Computed values

TiC (Fm-3m), cleavage on the (210) plane, cut between atomic planes 0.97 Å apart, with Ti and C outermost on both sides by r²SCAN -> cohesive stress at a rigid separation of 0.15 Å 25.2 GPa, cohesive stress at a rigid separation of 0.3 Å 38.1 GPa, cohesive stress at a rigid separation of 0.45 Å 43.4 GPa, cohesive stress at a rigid separation of 0.55 Å 44.2 GPa, cohesive stress at a rigid separation of 0.6 Å 44.1 GPa, cohesive stress at a rigid separation of 0.8 Å 40.9 GPa
Cu₃Pt (Pm3̄m), brittle cleavage parallel to the (100) crystallographic plane, L1₂, split between a mixed Cu+Pt plane and a pure Cu plane 1.84 Å apart by r²SCAN -> cohesive stress at a rigid separation of 1.4 Å 14.2 GPa, cohesive stress at a rigid separation of 1.9 Å 7.58 GPa, cohesive stress at a rigid separation of 2.6 Å 3.09 GPa, cohesive stress at a rigid separation of 3.6 Å 0.75 GPa